Calculated properties

[B3LYP] Ta3N3SeS2 (Pmmn): theoretical direct band gap = 1.77 eV, ρ = 4.47 g/cc
[r²SCAN] Cr6B (Pmmm): ρ = 6.55 g/cc, energy above the convex hull of competing phases = 42 meV atom⁻¹, E_coh = 3.95 eV/atom, electronic density of states at the Fermi level N(EF) = 0.20 per eV per atom
[r²SCAN] BaCrS3 (P2_12_12_1): ρ = 3.48 g/cc, energy above the convex hull of competing phases = 143 meV atom⁻¹, E_coh = 4.26 eV/atom
[r²SCAN] KSiB3 (R-3m): formation energy per atom = -0.10 eV/atom
[r²SCAN] Li4Fe4CoAs5 (P4/n): B0 = 44 GPa
[r²SCAN] Ba6Lu4O10(O2)3 (P-1): ρ = 6.88 g/cc, E_coh = 5.70 eV/atom
[r2SCAN+rVV10] silver metasilicate(011) slab (P2_12_12_1), against: water (remark: about 0.8 eV less on a face of like energy): depth of the valence band maximum below the vacuum level in semilocal DFT = 5.41 eV, semilocal EA = 4.43 eV
[r²SCAN] FeCo2Si5 (R-3m), ISPIN = 1: formation energy per atom = -0.30 eV/atom
[r2SCAN+U+rVV10] Cu4GeSi3O12 (Pmm2): net magnetic moment μ = 0.00 μB per atom
[r2SCAN+rVV10] BiScTe3 (P4/nmm): ρ = 7.09 g/cc, energy above the convex hull of competing phases = 262 meV atom⁻¹, E_coh = 3.45 eV/atom, electronic density of states at the Fermi level N(EF) = 0.36 per eV per atom
[r²SCAN] Ti6Mn5Ir (Immm): shear modulus of elasticity = 71 GPa, tensile modulus = 179 GPa
[r²SCAN] Ca3LaZrNb3O12 (Pc): shear modulus of elasticity = 73 GPa, tensile modulus = 191 GPa
[r²SCAN] TiNbVAl (F-43m): site magnetic moment (max.) = 2.10 μB, net magnetization = 0.18 T, magnitude of the spin polarization at the Fermi level = 99 %
[r2SCAN+rVV10] Zn3NiS5 (Cm): formation energy per atom = -0.74 eV/atom
[r²SCAN] ZrTi5V2Mn4C2 (I-4m2): formation energy per atom = -0.39 eV/atom
[r²SCAN] TbInSiO5 (P2_1/c): ρ = 5.85 g/cc, energy above the convex hull of competing phases = 58 meV atom⁻¹